Simulation summary

formula, symmetry, system, theory, remark, result
(000-1)-oriented 4H-SiC with bilayer surface steps and an adlayer of H, -, "band of the bend of SiH bonded to three C (4 modes per cell) at the reacting site before the step H* + H* → H2(g) (at two neighbouring atoms of a step's edge (Si-H and Si-H); with very narrow terraces), 2.6 nm² cell", DFT-PBEsol, "not checked against measurements; less sure, as it couples to atoms that were held", absolute IR intensity A per cell (E-field perpendicular to the surface) 33 km/mol
a 4-atom Ni cluster on bare monoclinic HfO2(-111), -, lowest flat-lying form, r²SCAN+rVV10, -, "shortest Ni-Ni distance in the cluster 2.26 angstrom; shortest bond length to surface O 1.88 angstrom; Σq_Bader over the cluster atoms 0.34 e; net spin magnetisation of the cluster by Hirshfeld partitioning 0.0 μB; adhesion energy of the cluster to the support, without cluster relaxation energy (positive = attractive) 5.71 eV"
"initially bare Al(111), after adsorbing 21.8 H per nm²", -, "removal of one surface atom as AlH(g), 0.83 nm² cell", RPBE//r²SCAN+rVV10, "not checked against measurements; a rebuilt layer, which a real surface needn't reach; an upper bound", "E_rem, lowest value among the sites found, any ligands sourced from the surface 2.93 eV"
the gas-phase dissociation Mo(CO)3(CNMe)⁺ → Mo(CO)3 + CNMe⁺, -, CNMe: methyl isocyanide, ωB97M-V//ωB97X-D3(BJ), not checked against measurements; far from the other functionals, ΔE of dissociation at 0 K 6.21 eV
CH3CC* dissociation to CH2CC* + H* on the NiSi(111) surface exposing both Ni and Si, -, -, harmonic transition-state theory on RPBE//rev-vdW-DF2, -, "base-10 logarithm of the forward reaction rate constant in s⁻¹ at 200 °C 5.3; base-10 logarithm of the forward reaction rate constant in s⁻¹ at 300 °C 6.6; base-10 logarithm of the forward reaction rate constant in s⁻¹ at 400 °C 7.6; log10 of the reverse rate coefficient in s⁻¹ per surface site at 300 °C, for unit coverages of the reacting species 5.5"
the reaction SiCl2CH3* → CH3* + SiCl2* on Ru/Si-terminated CsCl-type RuSi(110), -, -, optB88-vdW//rev-vdW-DF2, the same calculation in rev-vdW-DF2 missed its lab check, barrier height from the adsorbed reactant to the transition state 1.20 eV
clean Co(0001) surface, -, "tricarbonyl(trimethylenemethane)ruthenium adsorbed on a full inhibitor layer of acetic acid (bound by AcOH → C2H3O2* + ½ H2; 6.8 per nm²), less one molecule per cell,, 1.47 nm² cell", rev-vdW-DF2//r²SCAN+rVV10, not checked against measurements, "adsorption energy of the intact molecule, negative when bound -0.60 eV"
elementary step Si2H6_ad → 2 SiH3_ad on Rh(111) with a Si precoverage of 9.9 × 10¹⁴ atoms/cm², -, 1.01 nm² cell, rev-vdW-DF2, not checked against measurements, ΔE_rxn (species adsorbed separately) -1.31 eV
monoclinic zirconium dioxide, "P21/c, #14", "Re_Zr defect, net spin 0 μB at charge -3 and 1 μB at charge -4, in a metastable form at charge -3", DFT-r2SCAN, one charge is never the lowest (negative U); a lower electronic state was found; the host also self-traps holes; such values missed their lab check, emission linewidth at 0 K for hole capture by the -4 charge state 0.47 eV
short-circuited TiN(111)/wz-Al0.67Sc0.33N(0001)/TiN(111) heterostructure with each electrode terminated by its Ti plane, -, "16 cation planes thick, ordered alloy with zigzag chains of the rarer cation, rock-salt TiN strained to fit the film, abrupt single-domain model", TASK on r²SCAN+rVV10 geometries, the same calculation in HSE06 missed its lab check; the electrode is strained by up to 5.6%, electron barrier height for polarization directed away from the interface 0.88 eV; electron injection barrier at the electrode to which the polarization points 2.10 eV; hole Schottky barrier height with polarization pointing away from the interface 3.11 eV; Φp (P pointing toward the interface) 1.89 eV
a-Al2O3 functionalized with OH at 7.2 groups/nm², -, "O atom (in C2F3O2; bonded to C, and to Al of the surface) of reacted CF3COOH (split into C2F3O2 (on Al) and H (on O)), coverage 0.90 per nm²", HSE06 ΔSCF on r²SCAN+rVV10 geometries, "not checked against measurements; one small patch, and a learned potential made the glass; the surface is metastable, as it has a lower form; other products may be lower", "EB(O 1s) − EB(O 1s, O bonded to C in CF3COOH gas) -1.60 eV"
amorphous WO3 with 4.1 OH per nm² (a model of tungsten's native oxide), -, "reaction [C4H12NSi]H* + MoCl5 → [C4H12NSi]MoCl4* + HCl at a full inhibitor layer of bis(dimethylamino)dimethylsilane (bound by SiMe2(NMe2)2 + 2 H* → SiC4H13N* + C2H7N; 2.0 per nm²), less one molecule per cell,, 1.46 nm² cell", r²SCAN+rVV10, not checked against measurements; one patch of a glass that a learned potential made, ΔE_rxn (separated reactants → adsorbed products) 0.94 eV; ΔEr for non-interacting reactants going to non-interacting products 1.53 eV
gas-phase reaction Ir(hfac)(chd) + H2 → IrH(chd) + Hhfac, -, "chd: 1,3-cyclohexadiene, hfac: hexafluoroacetylacetonato", transition-state theory on ωB97M(2)//PBE0-D3(BJ), not checked against measurements; the saddle lies below the separated products; oxidative addition wasn't searched, "log10(k′/s⁻¹), with k′ the pseudo-first-order rate constant at 100 Pa co-reactant and 200 °C -10.2; log10(k′/s⁻¹), with k′ the pseudo-first-order rate constant at 100 Pa co-reactant and 300 °C -6.5; log10(k′/s⁻¹), with k′ the pseudo-first-order rate constant at 100 Pa co-reactant and 400 °C -3.9"
Si3N4 on polar GaN surfaces, -, N atom (bonded to 3 Si at 1.63 to 1.80 Å; 3.8 Å from the defect's centre; 4.1 Å into the amorphous Si3N4 from the interface at the Ga face (0001) of GaN) at an N vacancy (charge -1; 5.5 Å into the amorphous Si3N4 from the interface at the Ga face (0001) of GaN) in a stack, HSE06 ΔSCF, atoms' shifts narrowly missed their lab check; one small model of the interface; includes a wider rearrangement of the stack; atoms move off their sites; a bond of the stack has broken, N 1s core-level shift relative to the same atom in the defect-free structure -1.19 eV
gas-phase dissociative ionization e⁻ + SiH(NMe2) → SiH⁺ + NMe2 + 2 e⁻, -, -, ωB97M-V//ωB97X-D3(BJ), not checked against measurements, thermochemical threshold at 0 K 11.83 eV
the reaction SiClN(CH3)2* → SiN(CH3)2* + Cl* on Si-terminated TiSi(210) (axes b < c < a), -, -, r²SCAN+rVV10//rev-vdW-DF2, not checked against measurements, ΔE_rxn (species adsorbed separately) 0.05 eV
ordered Hf0.5Zr0.5O2, "Pc, #7", "La_Hf defect, polar orthorhombic phase, Hf and Zr in alternate (001) planes, charge 0, spin 1/2, about C1 symmetry, nucleus: O with 2 Hf at 2.05 to 2.13 Å and 1 Zr at 2.17 Å, 2.7 Å from the atom with the most spin", DFT-HSE06, "a lower, rearranged state exists; the defect's images may have set the spin's place", p-orbital spin population in the atom's PAW sphere 0.031 electrons
S-doped (10-11)[1-210] symmetric tilt grain boundary in hcp Ru, -, "substituting for Ru, 7.6 solute atoms per nm²", DFT-r2SCAN, the solute changed the boundary's structure, d_min(S-Ru) 2.19 angstrom; shortest sulfur-sulfur distance 2.70 angstrom; Bader charge of the S solute -0.46 e; normal expansion relative to the clean grain boundary -0.18 angstrom
added molybdenum atom in borosilicate glass with B:Si = 4:15, -, Fermi level at mid-gap, PBEsol on r²SCAN geometries, not checked against measurements; the glass is a bond-switching model, stable charge state q 1 e
HfSn2, "P6222, #180", r2SCAN structure, HSE06 + Boltzmann transport with a constant relaxation time, the same calculation in r2SCAN missed its lab check on Hall coefficients for a constant mean free path; the mean Hall coefficient's sign depends on the scattering that is assumed, "ordinary Hall coefficient R0 at 295 K in a weak field parallel to a (negative for electron-like carriers) -1.66 ×10⁻¹⁰ m³/C; ordinary Hall coefficient R0 in the low-field limit (T = 295 K, H ∥ c, negative for electrons) -0.791 ×10⁻¹⁰ m³/C; ordinary RH at 295 K (low-field limit, directional average, negative if electron-like) -1.37 ×10⁻¹⁰ m³/C"
MoSi2 (molybdenum disilicide), "I4/mmm, #139", "dissolved Li, rich limits set by the pure elements or spontaneous vacancies, ignoring other compounds", PBEsol on r²SCAN geometries, not checked against measurements; may not be converged with the cell's size; this route is in doubt, "equilibrium interstitial diffusion activation energy Q in the Mo-rich limit, measured from its lowest-energy site 5.05 eV; equilibrium interstitial diffusion activation energy Q in the Si-rich limit, measured from its lowest-energy site 4.38 eV"
perovskite SrTiO3 with 4 Ca for Sr in 8 formula units, -, "one quasi-random cell, (001) film at +2% biaxial strain, space group Pm", r²SCAN+rVV10, not checked against measurements; for one orientation of the dopants, effective number of nearest neighbors around Ca 7.9; maximum displacement d_max of Ca from its ideal site 0.55 angstrom; average Ti bond length 1.930 angstrom; smallest nearest-neighbor distance around Ti 1.809 angstrom; effective number of nearest neighbors around Ti 5.2; maximum displacement d_max of Ti from its ideal site 0.25 angstrom
BH3 adsorbed on bare anatase TiO2(101), -, "coverage 0.86 per nm², intact", ωB97M-V//r²SCAN+rVV10, not checked against measurements, ΔE_ads relative to ½ B2H6(g) -0.46 eV
one extra H2O molecule (intact or dissociated into two OH groups) in amorphous In-Ga-Zn-O (In:Ga:Zn = 1:1:2), -, "at a site beside a void where it rests at charge 0 as two hydroxyls, with O bonded to Ga at 1.87 Å, Zn at 2.03 Å, and O bonded to Zn at 2.04 Å, Zn at 2.19 Å, In at 2.19 Å", DFT-r2SCAN, "a learned potential made the glass; not checked against measurements, and a related check on crystals missed; one site in one model; includes a lasting rearrangement of the glass", energy of the dissociated state (two OH groups) relative to the molecular state -0.24 eV